DFT results

Task: estimate the r2SCAN meta-GGA result for Cu3PSSe3 (space group Cm).
Answer: directional harmonic mean hole mass ⟨1/m$_h$*⟩⁻¹ 0.280 m_0

Task: estimate the DFT-LDA result for TlInSe$_2$O$_6$F$_2$ (space group Pm).
Answer: directional harmonic mean hole mass ⟨1/m$_h$*⟩⁻¹ 1.234 m_0

Task: estimate the v2-sregTM result for Zn2SeTe (space group P3m1).
Answer: directional harmonic mean hole mass ⟨1/m$_h$*⟩⁻¹ 0.274 m_0

Task: estimate the TM result for HfRuI2Br4 (space group C2/m) (remark: doubtful).
Answer: directional harmonic mean hole mass ⟨1/m$_h$*⟩⁻¹ 6.833 m_0